Q: What does HSE06 hybrid DFT give for Mg5Y3 (space group I4/mmm)?
A: The mean atomic volume is 26.3 Å3/atom.

Task: estimate the GFN1-xTB (tight binding) result for In5P4Sb (space group R3m, #160).
Answer: mean atomic volume 27.9 Å3/atom